According to r2SCAN, NiAs-type PtBi (P63/mmc) has a formation energy per atom of -0.28 eV atom⁻¹.

According to r2SCAN, the (201) surface of HfZrC (C2/m) has a γ_surf of 1.98 J m⁻².

At the r²SCAN+rVV10 level, In3Se4 (R-3m) shows a crystallographic density Dx of 5.46 g/cm3, an E_compound − E_competing phases of 80 meV atom⁻¹, a crystal binding energy relative to isolated atoms of 3.27 eV atom⁻¹ and a DOS at EF of 0.43 per eV per atom.

At the PBEsol level, Ti4As3 (I-43d) shows a magnetic moment of 0.00 μB per atom.

At the r²SCAN+rVV10 level, the (110) facet of Na2ZnSnO4 (Pc) (remark: may be polar) shows a γ_surf of 0.85 J m⁻².

According to r2SCAN, the (123) facet of Co5Ga6 (Immm) has a γ_surf of 1.54 J m⁻².

At the RPBE level, the (114) surface of Ce3Pd4Si4 (Immm) shows an adsorption energy of atomic hydrogen at the GGA-RPBE level of -0.41 eV, an adsorption energy of atomic sulfur at the GGA-RPBE level of -2.10 eV and a hydrogen adsorption energy minus sulfur adsorption energy calculated with the RPBE functional of 1.69 eV.

At the r2SCAN level, Tl3LaO6 (P21/m) shows an atomic volume of 14.4 Å³ per atom.